Calculated properties

When vacancy-assisted Fe migration in divanadium nitride (P-31m) (occupying the V lattice site, associated with a missing V atom) is calculated with r²SCAN, the Bader charge of Fe in the lowest-energy configuration is 0.44 e, the local magnetic moment on Fe in the most stable configuration is 2.42 μ_B, the ground-state relaxation volume is -3.5 Å^3 and the d_min(Fe-N) in the lowest-energy configuration is 1.92 Å.
When the Si_{Hf}-Lu_{Hf} associate in monoclinic hafnium dioxide (P21/c) (charge -1, atom: Lu with 7 O at 2.12 to 2.32 Å, part of the defect) is calculated with r2SCAN ΔSCF (remark: such values missed their lab check, which had only other elements), the Lu 4d BE shift referenced to the lutetium-on-hafnium defect with charge -1 is 0.41 eV, the initial-state component of the Lu 4d XPS chemical shift, referenced to lutetium substituting for hafnium in the -1 charge state is 0.37 eV and the final-state contribution to the Lu 4d core-level shift relative to Lu on the Hf site in charge state -1 is 0.04 eV.
When an O atom (bonded to 1 In and 3 Zn; 3.27 Å from the defect) at interstitial H (charge +1; as a hydroxyl; nearest metals Zn at 2.3 Å, Zn at 2.4 Å, In at 2.7 Å, Zn at 2.9 Å and Zn at 3.2 Å) in indium zinc oxide (amorphous, 1 In per 3 Zn) is calculated with r²SCAN (remark: such values missed their lab check; a learned potential made the glass; includes a lasting rearrangement of the glass), the oxygen-17 quadrupolar coupling C_Q is -3.06 MHz and the asymmetry parameter η of the electric field gradient tensor is 0.74.
When a supported cluster of 6 palladium atoms on bare β-Si3N4(0001) (most stable structure located, not reacted with the substrate) is calculated with r2SCAN+rVV10 (remark: this method missed its lab check; a larger cell may hold a lower, longer shape; this method wrongly makes the bulk metal magnetic; the surface is metastable, as it has a lower form; the flat form isn't level), the energy per atom relative to the bulk metal is 0.16 eV.
We ran ωB97M-V/SMD//B3LYP-D4 on the aqueous Ti(OH)3-OTi(OH)3 + HF reaction (Ti–O cleavage, TiO2 cluster model) (with 1 additional explicit H₂O, etchant 1 mol/L, path beginning with the incoming ligand binding to the metal) (remark: this method missed its lab check; includes the metal's uptake of water; the metal may hold too few waters; forms with a further bridge, which can be much lower, were left out) and found that its relative electronic energy of the pre-reactive complex (separated reactants set to zero) is -39.0 kJ/mol, its ΔE_el(separated reactants → TS1, Ti–F formation + H transfer) is -36.0 kJ/mol, its E_el(intermediate) − E_el(separated reactants) with the bond intact and a new non-H2O ligand on the metal is -96.1 kJ/mol, its ΔE_elec of the Ti–O bond-breaking transition state TS2 vs. separated reactants is -56.0 kJ/mol and its electronic energy of the exit-channel complex relative to the separated-reactant asymptote is -57.6 kJ/mol.
We ran DD-PBE0 on HSE06 geometries on Ni on Si's site in Si2N2O (Cmc21) (charge +1, spin 5/2, about C1 symmetry, nucleus: Si with 1 O at 1.61 Å and 3 N at 1.71 to 1.74 Å, 3.09 Å from the atom with the most spin, mean of 2 alike) (remark: the isotropic part lacks core polarization) and found that its isotropic HFCC of ²⁹Si is 5.53 MHz and its b(²⁹Si) (A∥ = a + 2b) is -0.22 MHz.
When the Fe_{C} defect in cubic diamond (carbon) (charge +1, spin 1/2, about D2d symmetry, nucleus: C with 4 C at 1.54 Å, 3.56 Å from the atom with the most spin, mean of 2 alike) is calculated with PBEsol on HSE06 geometries (remark: not a gapped ground state in this method), the A_iso(¹³C) is -0.01 MHz, the axial component b of the carbon-13 hyperfine tensor (A∥ = a + 2b) is 0.52 MHz and the N↑ − N↓ in the atom's Voronoi cell is 0.002 electrons.
We ran optB88-vdW on rev-vdW-DF2 geometries on an ordered monolayer of the phosphonic acid C12H24F3O3P (R-PO(OH)2 → RPO3H* + ½ H2, R = 12,12,12-trifluorododecyl) on bare Pt(111) (3.75 molecules per nm², 1 per cell) (remark: this kind of calculation missed its lab check; such changes were mostly too negative; noisy by about 0.05 eV) and found that its work function shift ΔΦ on coating is -0.80 eV.
We ran ωB97M-V//r2SCAN+rVV10 on the reaction Al(acnac)* + F* + Hacnac(g) → Al(acnac)2* + HF(g) (acnac = 4-iminopent-2-en-2-olate) at the added Al atom (originally bonded to 5 F) on α-AlF3(01-12) with one added AlF3 unit (1.92 nm² cell) (remark: not checked against measurements; a state may be metastable) and found that its reaction energy for uptake of the ligand is -0.61 eV.
We ran r2SCAN+rVV10 on r2SCAN geometries on an extra Sb atom in organosilicate glass (SiCOH) with one methyl group to three Si (charge +2, Fermi level at mid-gap, mean over cells' lowest sites) (remark: not checked against measurements; the glass is a bond-switching model) and found that its formation energy in the Sb-rich limit (bulk Sb reference) is 5.18 eV and its solution energy relative to a free Sb atom is 2.39 eV.
We ran HSE06 on the V_{Al}-Sc_{Al} associate in w-aluminium nitride (lowest-energy configuration for each charge state) (remark: not checked against measurements) and found that its minimum eigenvalue of the elastic dipole tensor P(q = -3), electron chemical potential at the VBM (positive for a defect that expands the host) is -14.1 eV, its P_2 (principal elastic dipole components ordered P_1 ≤ P_2 ≤ P_3, positive = expansive), q = -3, E_F = E_VBM is 33.4 eV and its largest principal elastic dipole component, q = -3, Fermi level referenced to and set at the VBM (positive sign for lattice dilation) is 35.8 eV.
We ran r2SCAN+rVV10//rev-vdW-DF2 on HfF4* → HfF3* + F* on Si-terminated HfSi(210) (b < c < a) (remark: this method puts whole depositions too far uphill) and found that its energy of reaction with all species adsorbed separately is 0.54 eV.
When the band of the bend of OH bonded to Ga and In (mixed with the bend of NH bonded to C and Si; the lower in wavenumber of 2 such; one mode per cell) at the reacting site before the step O-SiH2(NHtBu)* + H2O → O-SiH2(OH)* + tBuNH2 (earlier: SiH2(NHtBu)2 binds at O-H and loses NHtBu as tBuNH2) on amorphous InGaZnO4 with 6.9 OH/nm² (simulation cell of 1.2 nm²) is calculated with r2SCAN+rVV10 (remark: not checked against measurements; one small patch, and a learned potential made the glass), the IR intensity per cell with the field normal to the surface is 27 km/mol.
We ran transition-state theory on r2SCAN+rVV10 on the reaction B-O + CH3OH → B-OCH3 + H-O of one molecule with one B-O bond in BPSG (Si28B6P4O75 model, Si:B:P = 14:3:2) (at one 1.37 Å bond between the attacked B (bonded to 3 O) and the leaving O (bonded to 1 B and 1 Si, bond angle 125°), selected for its low transition state) (remark: not checked against measurements; the glass is a bond-switching model; no tunnelling or back reaction) and found that its log10 of the frequency factor in s⁻¹ at 900 °C, zero-point term included is 13.2.
When Ir-doped Al(111) with 0.25 ML Ir substituted in the surface layer is calculated with GGA-PBEsol (remark: the added element's arrangement is assumed), the vacuum work function is 4.2 eV.
When an extra Ca atom in borosilicate glass with four B to 15 Si (charge +1, Fermi level at mid-gap, mean over cells' lowest sites) is calculated with PBEsol on r2SCAN geometries (remark: not checked against measurements; the glass is a bond-switching model; charge or spin leaves the guest in some cells), the formation energy in the Ca-rich limit (bulk Ca reference) is -0.51 eV and the solution energy relative to a free Ca atom is -2.61 eV.
We ran HSE06 on a vanadium-for-Ti substitution in rutile (titania) (charge 0, spin 1/2, about C2v symmetry, nucleus: V with 6 O at 1.73 to 2.16 Å, part of the defect and with the most spin) (remark: transition-metal guests' couplings missed their lab check; its structure isn't quite that of the measured centre; the orbital term is left out, and may be large) and found that its principal ⁵¹V hyperfine coupling constant of smallest magnitude is 20.3 MHz, its principal ⁵¹V hyperfine coupling constant of intermediate magnitude is -23.6 MHz, its strongest principal component of the vanadium-51 hyperfine coupling is -330 MHz and its core spin-polarization contribution to A_iso(⁵¹V) is -251 MHz.
We ran GGA-PBEsol on a single Ag adatom at an A step (with a square microfacet) of Rh(111) (remark: the same calculation in r2SCAN+rVV10 missed its lab check on metal adatoms) and found that its adatom binding energy at the foot of the step, relative to the free atom (negative if bound) is -3.459 eV.
We ran r2SCAN+rVV10 on the reaction O-Fe(C5H5)* + H2O → O-Fe(OH)* + CpH (co-reactant's ligand exchange; following O-H* + FeCp2 → O-Fe(C5H5)* + CpH; the grafted Fe is bonded to one O and one OH of the surface) on hydroxylated (101) surface of α-cristobalite SiO2, 4.9 OH nm⁻², all single silanols (surface supercell of 1.63 nm²) and found that its formed Fe-O bond length in the final state (FS) is 1.79 Å and its formed H-O bond length in the final state (FS) is 0.97 Å.
When lanthanum and molybdenum co-doped tetragonal-phase Hf0.5Zr0.5O2 (P42/nmc), at 12.5% and 6.25% of cation sites, respectively (fully relaxed, single Hf13Zr13La4Mo2O64 SQS) is calculated with LDA (remark: not checked against measurements; the tetragonal cell is distorted, and is tetragonal only on average), the smallest of the three pseudocubic lattice parameters is 5.080 Å, the intermediate pseudo-cubic cell parameter is 5.121 Å and the longest pseudocubic lattice constant is 5.183 Å.
When the reaction Si-CH3 + HBr → Si-Br + CH4 of one molecule with one Si-CH3 bond in carbon-doped oxide (SiCOH) with one CH3 for every three Si (amorphous Si30C10O55H30 model) (scission of one 1.83 Å bond chosen for its low-lying transition state, with 3 O and 1 C around the attacked silicon and 3 H and 1 Si around the leaving carbon, whose other bonds lie 110°, 110° and 112° from it) is calculated with r2SCAN+rVV10 (remark: not checked against measurements; the glass is a bond-switching model), the ΔE(free molecule + empty glass → pre-reaction complex) is -0.23 eV.
We ran HSE06-D3(BJ) on r2SCAN+rVV10 geometries on one neon atom on suspended monolayer 1H-MoSe2 with a single top-side selenium vacancy (remark: r2SCAN+rVV10 missed its lab check on the few such cases measured; new bonds form within the sheet) and found that its intrapore well energy relative to the isolated guest is 1.84 eV.
We ran r²SCAN on an In atom (bonded to 6 O; 3.86 Å from the defect) at an O vacancy (charge +2; the missing O was bonded to 4 In; nearest metals In at 2.1 Å, In at 2.3 Å, In at 2.5 Å, In at 2.6 Å and In at 3.3 Å) in amorphous In-Zn oxide (In:Zn = 2:1) (remark: such values missed their lab check, which had only other elements; a learned potential made the glass; the sign means little, as η is near 1) and found that its nuclear quadrupole interaction constant C_Q(¹¹⁵In) is 195 MHz and its asymmetry parameter η of the electric field gradient tensor is 0.91.
We ran r²SCAN on a Ga atom (bonded to 4 O; 3.31 Å from the defect) at an O vacancy (charge +2; the missing O was bonded to 2 In, 1 Ga and 1 Zn; nearest metals In at 2.1 Å, Ga at 2.2 Å, In at 2.3 Å, Zn at 2.6 Å and In at 3.2 Å) in non-crystalline In–Ga–Zn oxide with [In]:[Ga]:[Zn] = 2:3:1 (remark: such values missed their lab check; a learned potential made the glass) and found that its ⁷¹Ga QCC (C_Q) is -12.5 MHz and its asymmetry parameter η of the electric field gradient tensor is 0.27.
We ran LAK ΔSCF on r2SCAN geometries on an In atom (with a share of the trapped electrons; neighbours O at 2.13, 2.17, 2.31 and 2.51 Å; nearest metal In at 2.84 Å; 1.59 Å from the defect) at an O vacancy holding one H (charge -1; as H on metal; the missing O was bonded to 2 In and 2 Zn; nearest metals In at 1.6 Å, In at 2.0 Å, Zn at 2.1 Å, Zn at 3.2 Å and Zn at 3.5 Å) in non-crystalline In–Ga–Zn oxide with [In]:[Ga]:[Zn] = 5:1:3 (remark: not checked against measurements; a learned potential made the glass; metals trap two of the electrons, and in HSE06 such forms are almost never as stable as charge +1; without the cell's charged background, about 0.2 eV higher per unit of positive charge) and found that its ΔE_B(In 3d) with respect to the pristine-film In average is 0.02 eV.
When the gas-phase dissociation InCl2(NEtMe) → InCl2 + NEtMe is calculated with CCSD(T)//ωB97X-D3(BJ) (remark: not checked against measurements), the bond dissociation energy D_0 is 2.49 eV.
We ran r²SCAN on vacancy-assisted Cd migration in ScAl (Pm-3m) (replacing aluminum, with an aluminum-site vacancy as its partner) (remark: not checked against measurements; the whole cell distorts, so it may depend on the cell's size; an upper bound; activation energies built on it missed their lab check) and found that its activation energy for migration in three dimensions is 2.78 eV and its E_saddle,max (solute hops) − E_min (solute–vacancy pair) is 2.50 eV.
We ran B3LYP-D4/C-PCM with 12 explicit outer waters on [Ta(C6H6NO6)(OH)2(H2O)](aq) (pentagonal bipyramidal, singlet, ligand bound by 1 amine N and 3 carboxyl O; ligand, in any protonation state: nitrilotriacetate) and found that its mean Ta–O_carboxyl distance is 2.104 Å, its ⟨r(Ta–N_amine)⟩ is 2.433 Å, its average tantalum–hydroxide bond distance is 1.909 Å, its mean Ta–O(H2O) bond length is 2.135 Å, its number of hydrogen bonds accepted from the solute by outer-shell water molecules is 4 and its number of H-bonds accepted from outer-shell waters is 7.
When the gas-phase formation of IrI(CO)3 and SiH2ClI from IrCl(CO)3 and SiH2I2 via ligand exchange is calculated with PBE0-D3(BJ)//ωB97X-D3(BJ) (remark: not checked against measurements), the activation enthalpy ΔH‡ at 298 K for the singlet pathway from isolated reactants is 38.4 kJ/mol.
We ran r2SCAN with HSE06 band edges on Cr on Zr's site in PbZrO3 (Pbam) (remark: less sure for a partly filled d or f shell; a charge may not be stable; the host's gap is unsure; this method missed its lab check) and found that its charge-state transition level (4-/-) referenced to the VBM is 3.74 eV and its charge-state transition level (4-/-) under the CBM is 0.12 eV.
We ran LAK on r2SCAN geometries on an O atom (bonded to 2 Ga and 1 Zn at 1.84 to 2.01 Å) in gallium zinc oxide (amorphous, 1 Ga per 1 Zn) (undefected host, quenched structure no. 6) (remark: such values missed their lab check; a learned potential made the glass) and found that its oxygen-17 quadrupolar coupling C_Q is 5.25 MHz.
We ran binary-encounter-Bethe (BEB) theory on G0W0 levels//ωB97X-D3(BJ) on gaseous SiF2(NEt2) (name: (diethylamido)difluorosilicon) (remark: this method missed its lab check) and found that its σ_max (total electron-impact ionization) is 18.4 Å².